DFT results

Q: What does r²SCAN give for KCoCrF6 (I-4m2, #119)?
A: The magnetization M is 0.7 Bohr magnetons per atom.

Q: What does r²SCAN give for In4SbAs3 (P-43m, #215)?
A: The magnetization M is 0.0 Bohr magnetons per atom.

Task: estimate the r2SCAN+U result for FeGe3O8 (Cmmm).
Answer: magnetization M 0.3 Bohr magnetons per atom

Q: What does r²SCAN give for Ba3Al2Si4 (P-3m1, #164)?
A: The magnetization M is 0.0 Bohr magnetons per atom.

Task: estimate the r2SCAN+rVV10 result for Fr2ZrAs2 (Pn-3m, #224).
Answer: magnetization M 0.0 Bohr magnetons per atom

Q: What does r²SCAN give for LaNi4Be (P6/mmm, #191)?
A: The magnetization M is 0.0 Bohr magnetons per atom.

Task: estimate the HSE06+D3 result for CoMnSe2 (R3m).
Answer: magnetization M 0.0 Bohr magnetons per atom

In experiments on Co2CrAl (Fm-3m), the saturation moment per atom is 0.325 μB (low temperature compared to Tc, SQUID magnetometry).
Task: estimate the r2SCAN+rVV10 result for Co2CrAl (Fm-3m, #225).
Answer: magnetization M 0.8 Bohr magnetons per atom

Q: What does r²SCAN give for InP3 (indium triphosphide) (R-3m, #166)?
A: The magnetization M is 0.0 Bohr magnetons per atom.

Q: What does r2SCAN+U give for Zn2Mo3O8 (R-3m, #166)?
A: The magnetization M is 0.0 Bohr magnetons per atom.

Q: What does r²SCAN give for KCl2 (C2/m, #12)?
A: The magnetization M is 0.0 Bohr magnetons per atom.

Task: estimate the r2SCAN+rVV10 result for CsSrBi (P4/nmm, #129).
Answer: magnetization M 0.0 Bohr magnetons per atom